DFT results

formula, space group, functional, remark, mixing energy relative to LiNbO3 and KNbO3 in the R-3 structure [meV atom⁻¹]
Nb2LiKO6, R3, r²SCAN, doubtful: it includes the strain energy of another functional's geometry, 24.46